Simulation summary

We ran r2SCAN+rVV10 on La6YS8 [Fm-3m] and found that its average Bader volume per La atom is 22.4 Å^3, its average Bader volume per Y atom is 14.8 Å^3 and its average Bader volume per S atom is 30.6 Å^3. When YZnAl [Ima2] is calculated with DFT-r2SCAN, the calculated E_gap is 0.0 eV. We ran r2SCAN+rVV10 on K4Ce3MnSe8 [R-3m] and found that its zz component of the Mn electric-field-gradient tensor in its principal axis system is 0.59 ×10²¹ V/m², its Mn quadrupolar asymmetry parameter ηQ is 0.00, its abs(CQ) for Mn is 4.72 MHz and its frequency of the uppermost Mn NQR line is 1.42 MHz. We ran r2SCAN+U+rVV10 on I5Rb2V [Cm, No. 8] and found that its electron band mass is 41.00 mₑ. We ran r2SCAN+rVV10 on CsI6In2Np [R3, No. 146] and found that its E_f is -1.1 eV/atom. When SnB2S4 [Cccm] is calculated with r2SCAN shifted to the HSE06 gap, the calculated absorption onset energy minus bandgap is 0.50 eV, the direct optical absorption onset E_onset at 10 μm⁻¹ is 3.13 eV, the α_dir(589 nm) is 0.00 per μm and the η_max of an ideal 0.5 μm thick solar cell (direct transitions only) is 6.2 %. We ran r2SCAN+rVV10 on Ba5O2P2 [Ima2, No. 46] and found that its me* along a is 0.30 mₑ, its me* along c is 0.51 mₑ and its electron m* (∥ b) is 0.59 mₑ. We ran r2SCAN+rVV10 on Au2F8Pt [P-1, No. 2] and found that its calculated Eg^dir (with SOC) is 0.29 eV.